Simulation summary

HfO2(-111) (monoclinic, clean surface), O atom (bonded to O and 2 Hf of the surface) of adsorbed atomic O, areal coverage of 0.76 per square nanometer by HSE06 ΔSCF on r2SCAN+rVV10 geometries (remark: its lab check passed, but had no case like this; less sure, as electrons probably drifted into a level that the hole pulls down) => core-level O 1s binding energy (from the vacuum level of the adsorbate-free surface, calibrated to one measured line) 537.96 eV, core-level O 1s binding-energy shift (relative to the substrate's own line) 2.48 eV
α-cristobalite SiO2(101) surface with 4.9 single silanol groups per nm², surface O atom (bonded to Si, and to Sn of the adsorbate; 0.3 Å below the adsorbate-free surface's top heavy atom) beside the adsorbed product of the step O-SnMe(NMe2)2* + O3 → O-Sn(NMe2)2(OOOMe)* (earlier: SnMe(NMe2)3 binds at O-H and loses NMe2 as HNMe2), areal coverage of 0.61 per square nanometer by r2SCAN ΔSCF on r2SCAN+rVV10 geometries (remark: its lab check passed, but had no case like this; the product may have lower forms) => core-level O 1s binding energy (from the vacuum level of the adsorbate-free surface, calibrated to one measured line) 537.12 eV, core-level O 1s binding-energy shift (relative to the substrate's own line) -0.85 eV, initial-state part of the O 1s shift (relative to the substrate's own line) -0.21 eV, final-state (screening) part of the O 1s shift (relative to the substrate's own line) -0.64 eV